DFT results

Pca2_1 Hf₀.₅Zr₀.₅O₂ (101) slab in vacuum (8 cation layers), polar axis c, Hf and Zr in alternate planes, at +3% biaxial strain, with 1 × (OH⁻ added on the positive face and H⁺ added on the negative face) per 39 Å² cell
functional: r2SCAN+rVV10
remark: not checked against measurements; includes the effect of the field from its faces' net charge
surface excess stress per side of the slab, parallel to the 5.19 Å cell axis (negative if compressive): -1.96 N/m
excess stress per surface transverse to the 5.19 Å cell edge (positive values tensile): 2.87 N/m
excess shear stress per face along the 5.19 Å cell edge (absolute value): 0.58 N/m

free-standing (112) slab of tetragonal (P42/nmc) HfO₂ with 8 cation layers, indices based on a 3.6 × 3.6 × 5.2 Å unit cell, +3% in-plane biaxial strain, no adsorbates
functional: r2SCAN+rVV10
remark: not checked against measurements; the film left that phase as it relaxed, and what it became depends on the search
surface excess stress per side of the slab, parallel to the 5.19 Å cell axis (negative if compressive): -10.48 N/m
excess stress per surface transverse to the 5.19 Å cell edge (positive values tensile): 0.78 N/m
excess shear stress per face along the 5.19 Å cell edge (absolute value): 0.01 N/m